DFT results

Ca4Au3Sb (space group I4/mmm)
functional: r²SCAN with spin-orbit coupling
signed inversion gap at the r2SCAN level (positive if normal, negative if inverted): -0.99 eV

Cu2TeS2(11-1) surface (space group C2/m)
functional: r²SCAN+rVV10
remark: perhaps lowered by a distortion
γ_surf: 0.1 J/m^2

Zr5Sn2C3 (space group R-3m)
functional: Eliashberg theory (on r²SCAN's linear response, with PBEsol's spin-orbit correction)
Sommerfeld constant from r2SCAN with any spin-orbit coupling correction included: 8.27 mJ/(mol K²)
Tc (anisotropic Eliashberg, r2SCAN, any SOC correction included): 0.0 K
electron-phonon coupling strength: 0.29
r2SCAN superconducting transition temperature from isotropic Eliashberg theory including any spin-orbit correction: 0.0 K
r2SCAN λ⟨ω²⟩ with spin-orbit correction where applied: 330 meV²
Allen–Dynes logarithmic average frequency: 21.8 meV

La3ZnGa2(10-10) surface (space group P-3m1)
functional: r²SCAN
workfunction: 3.0 eV

GdTa7O19 (space group P-6c2)
functional: r²SCAN
remark: without scattering by spins
Tr(κL)/3 of the isotopically pure material at 300 K (BTE, r2SCAN functional): 2.53 W/(m K)

Zn2SeS (space group P-4m2)
functional: r²SCAN, quasi-harmonic to first order
direction-averaged linear expansion coefficient αL(300 K) computed with the r2SCAN functional: 7.7 ×10⁻⁶ K⁻¹
average linear thermal expansion coefficient from 300 to 1000 K calculated with r2SCAN: 8.3 ×10⁻⁶ K⁻¹
thermodynamic Gruneisen parameter γth at T = 300 K from the r2SCAN meta-GGA: 0.89
(∂P/∂T)_V at 300 K (r2SCAN): 1.62 MPa/K

AcOF (space group F-43m)
functional: TASK
theoretical min. direct gap minus Eg (TASK mGGA): 0.20 eV

Sr9Sn3N2 (space group P-3m1)
functional: r²SCAN
theoretical energy band gap: 0.0 eV

CaIrGa (space group Pnma)
functional: r²SCAN
G-modulus: 35 GPa
Young's modulus E: 95 GPa

orthorhombic Gd2TiO5
functional: r²SCAN
lowest Γ-point optical vibrational wavenumber: 72 cm^-1

monoclinic InVO4 (space group C2/m)
functional: DD-r²SCANH with spin-orbit coupling
theoretical energy band gap: 5.7 eV

Ni-diopside (CaNiSi2O6)
functional: r²SCAN
maximum local magnetic moment: 1.69 Bohr magnetons
saturation magnetisation μ_0M_s: 0.00 T
energy of the lowest non-ferromagnetic order relative to the ferromagnetic state: -3 meV per magnetic atom

Fe3Ni12Zn (space group P4/mmm)
functional: r²SCAN
net magnetic moment μ: 1.1 Bohr magnetons per atom

calcite-type AlBO3 (space group R-3c), (10-14) surface
functional: r²SCAN+rVV10
ionization potential: 7.8 eV

ZnAl5O8 (space group F-43m)
functional: r²SCAN, for the best-conducting or the mean polarisation
lowest plasmon energy (best-conducting or mean polarization): 1.66 eV

Ba2CrTaO6 (space group P63/mmc), temperature: 300
functional: Boltzmann equation in PBEsol
mean frequency-normalised phonon broadening at 300 K from Boltzmann transport with the PBEsol functional: 1.39 %
coherence fraction κC/κL at 300 K (PBEsol, BTE): 8.93 %